Formula, Space group, Method, Result
Fr3MoF6, Fm-3m, r2SCAN+U shifted to the HSE06 gap, photon energy at which the direct absorption coefficient reaches 10 μm⁻¹ 7.83 eV; α_dir(589 nm) 0.00 per μm; ideal solar cell efficiency for a 0.5 μm thick absorber with direct absorption only 0.0 %
barium phosphide BaP3, #12, r²SCAN, formation energy per atom -0.83 eV/atom
iron indium nitride Fe7InN2, #225, r²SCAN, B_0 194 GPa
Pd-Au-Zn compound PdAu2Zn2, #166, r²SCAN, cell volume per atom 15.4 Å^3/atom
Sr-Au-Zn-Al compound SrAu4ZnAl2, #166, r²SCAN, mean Bader atomic volume of strontium 19.6 Å³; mean Bader atomic volume of gold 27.2 Å³; mean Bader atomic volume of zinc 10.8 Å³; mean Bader atomic volume of aluminum 9.4 Å³
Li3NdBi2, P-3m1, r²SCAN, bare plasma frequency ω_pl 0.54 eV; r.m.s. Fermi speed 3.15 ×10⁵ m/s; product of electrical resistivity ρ and carrier mean free path λ 574 ×10⁻¹⁶ Ω m²; smallest principal plasma frequency 0.43 eV; maximum plasma energy ħω_p 0.71 eV; ρλ along the most favorable axis 396 ×10⁻¹⁶ Ω m²
barium aluminum arsenide Ba3Al2As4, #15, r2SCAN+rVV10, cell volume per atom 29.7 Å^3/atom
BrCaSeTl, #160, r2SCAN+rVV10, m* of holes parallel to the (001) plane 1.1 m_e; m_h* (∥ c) 0.33 m_e
chromium nitride Cr4N, #109, r²SCAN, average net Bader charge per Cr atom 0.42 e; average net Bader charge per N atom -1.70 e
Zr-Rh-Au compound ZrRh2Au, #123, r²SCAN, cell volume per atom 16.0 Å^3/atom
lithium iron hydride Li4FeH6, #229, r²SCAN, average net Bader charge per Li atom 0.87 e; average net Bader charge per Fe atom 0.21 e; average net Bader charge per H atom -0.62 e
Sr-Ca-Ag compound SrCaAg, #63, r²SCAN, Ca–Ag nearest-neighbor distance 3.10 angstrom; Sr–Ag nearest-neighbor distance 3.34 angstrom